Calculated properties

formula; case; functional; remark; binding energy (positive if bound) relative to interstitial H 7.3 Å into the bixbyite In2O3 (Fermi level at the VBM of bixbyite In2O3) [eV]
In-site Al complexed with added H near the boundary between amorphous Al2O3 and the (001) face of bixbyite In2O3; at a depth of 6.6 Å from interface 1 in bixbyite In2O3; HSE06; "one site in one model; its depth differs with its charge; not checked against measurements"; -0.25